First-principles data

crystal & space group & case & functional & remark & result & expt. \\
\hline
La$_{2}$TiMoN$_{4}$ & P$\bar{6}$m2 & point defect S$_{\mathrm{N}}$ (next to 3 La, 1 N and 3 Ti), 1 in 16 & DFT (PBEsol) & - & density of states within about 0.4 eV of the Fermi level 0.295 states/eV per atom & - \\
L12 Pt$_{3}$Mn(111) & - & 6.8 Å film & PET-OMat-S (machine-learned potential) & - & surface energy 1.61 J/m2 & - \\
Cd$_{3}$ZnS$_{4}$ & Pmm2 & - & Stillinger-Weber (force field) & - & bulk modulus 63 GPa & - \\
B-Ta2O5 & C2/c & (001) surface, 8.0 Å film & SCAN & - & electron affinity 5.32 eV & Ta2O5 (phase not stated): electron affinity 3.3 eV \\
Ga5P2Sb3 & Imm2 & - & DFT (PBEsol) & - & formation energy -0.19 eV/atom & - \\
GaAl$_{5}$As$_{6}$ & Pmm2 & - & HSE06+D3(BJ)-ATM & - & calculated widest gap near the Fermi level 2.082 eV; calculated gap between filled and empty levels 2.082 eV & - \\
In4SbAs3 & P-43m & - & PET-OMat-S (machine-learned potential) & - & shear modulus (Hill average) 22.87 GPa; Young's modulus (Hill average) 58.70 GPa; energy of mixing from InSb and InAs in the F-43m structure 13.88 meV/atom; Poisson's ratio (Hill average) 0.283; Vickers hardness (empirical estimate) 3.454 GPa; longitudinal speed of sound in a polycrystal 3.764 km/s & - \\
FeW3 & Fm-3m & - & MACE-MPA-0 (machine-learned potential) & - & lowest optical phonon at the zone centre (negative if imaginary) 138.7 cm⁻¹ & - \\
MgLu$_{2}$S$_{4}$ & I4$_{1}$/amd & point defect Au$_{\mathrm{Mg}}$, 1 in 4 & HSEsol & - & calculated widest gap near the Fermi level 1.788 eV; calculated gap between filled and empty levels 0.000 eV; largest spin moment on one atom 0.248 μB & - \\
InGa$_{3}$Al$_{3}$P$_{7}$ & Cm & - & GFN1-xTB (tight binding) & - & shear modulus (Hill average) 35.91 GPa; Young's modulus (Hill average) 92.15 GPa; Poisson's ratio (Hill average) 0.283; Vickers hardness (empirical estimate) 5.423 GPa & - \\
ZrTiGeSi$_{3}$(100) & C2 & 6.6 Å film & DFT (PBE) & - & density of states within about 0.2 eV of the Fermi level 0.593 states/eV per atom & - \\
Ti$_{3}$MoN$_{2}$ & Imm2 & - & PET-MAD-S 1.6 (machine-learned potential) & - & shear modulus (Hill average) 103.2 GPa; Young's modulus (Hill average) 264.9 GPa; Poisson's ratio (Hill average) 0.284; longitudinal speed of sound in a polycrystal 7.534 km/s; transverse speed of sound in a polycrystal 4.137 km/s; elastic Debye temperature 595.0 K & - \\
Pt2In3Ga & P-4m2 & neutral Ga interstitial, 24-atom cell, from the pure elements & AM05 & doubtful: it includes the strain energy of another functional's geometry & formation energy 0.59 eV & - \\
t-hafnium(IV) oxide & - & - & DFT-LDA & - & lattice constant a 3.527 Å; lattice constant c 5.075 Å; density 11.07 g/cm³; mean distance to the nearest neighbour 2.051 Å; shortest distance between two atoms 2.051 Å & HfO2 (phase not stated): density 10 g/cm³ \\
HfWCN(11$\bar{2}$0) & P3m1 & 5.9 Å film & PET-OMAD-S (machine-learned potential) & - & surface energy 2.86 J/m2 & - \\
HfTiSi2 & Pmc21 & (010) surface, 15.3 Å film & SevenNet-l3i5 (machine-learned potential) & - & surface energy 2.12 J/m2 & - \\